{"formula": "SrCa2F6", "sg": "P-3m1", "case": "-2.4% (0001) biaxial strain", "xc": "PBEsol", "lowest optical phonon frequency at Γ (imaginary shown as negative) [1/cm]": 97.38, "average high-frequency dielectric constant": 2.332}
{"formula": "1T-titanium diselenide", "xc": "rev-vdW-DF2", "lowest optical phonon frequency at Γ (imaginary shown as negative) [1/cm]": 138.2}
{"formula": "Ni2In3", "sg": "P-3m1", "case": "+2% (0001) biaxial strain", "xc": "PET-OMat-S (machine-learned potential)", "lowest optical phonon frequency at Γ (imaginary shown as negative) [1/cm]": 92.50}
{"formula": "CuPt-ordered InP0.5As0.5", "case": "+1% strain applied along the [0001] axis", "xc": "GFN1-xTB (tight binding)", "lowest optical phonon frequency at Γ (imaginary shown as negative) [1/cm]": 30.45}